- NiMn3Cl8 in C222: HSE06 calculated band gap Eg 3.82 eV
- BaAg2S2 in I41/amd: HSE06 calculated band gap Eg 3.07 eV
- TaMoTe4 in Pm: r2SCAN+rVV10 calculated band gap Eg 0.00 eV
- SrGa2P2 in P63/mmc: r2SCAN calculated band gap Eg 0.38 eV
- ordered K2ZnSn0.5Ge0.5 in Amm2: HSE06 calculated band gap Eg 0.66 eV
- Tl2AgMnCl6 in I4/m: r2SCAN+U+rVV10 calculated band gap Eg 0.00 eV
- Pd6PtAu5 in Immm: r2SCAN calculated band gap Eg 0.00 eV
- C5H7Br3N2 in P21/c: HSE06 calculated band gap Eg 5.15 eV